Simulation summary

When Mg5Zn4Al4 in I4/m is calculated with r²SCAN, the spectral width of the hyperbolic regime is 0.00 eV and the interband ε2 averaged over 800–2500 nm is 67.

When In₃MgSr in I4̄m2 is calculated with r²SCAN, the reflectivity (450 nm) is 58 %, the reflectivity (550 nm) is 58 %, the reflectivity (633 nm) is 60 % and the reflectivity (650 nm) is 59 %.